Computed values

According to PBEsol, monoclinic Nb₄CN₃ (P2/m) has a volume of 10.5 Å³/atom.

At the AM05 level, ZrAu2Al (Fm-3m) shows a volume of 17.7 Å³/atom.

At the PET-MAD-S 1.6+D3(BJ) (machine-learned potential) level, rhombohedral AcGaF₆ (R-3m) shows an energy of formation of -3.76 eV/atom.

According to PET-OMAD-S (machine-learned potential), tetragonal Y₃Rh₂Ag (P4/mmm) (-0.75% (001) biaxial strain) has a volume of 20.4 Å³/atom.

According to SevenNet-l3i5 (machine-learned potential), rhombohedral CaNi₄O₈ (R-3m) ((0001) in-plane biaxial strain of +1.5%, no out-of-plane cell relaxation) (remark: without LO-TO splitting) has a top optical phonon of 539 cm-1.

According to PBEsol, MgPbF6 (R-3) (remark: without LO-TO splitting) has a top optical phonon of 549 cm-1.

According to PBEsol, cubic MnRh₂Ga (Fm-3m) ([001] axis strained uniaxially by -1.5%) (remark: without LO-TO splitting) has a top optical phonon of 244 cm-1.

At the MACE-MPA-0 (machine-learned potential) level, rhombohedral Ba₃SiSe₄O (R3m) shows an energy of formation of -1.80 eV/atom.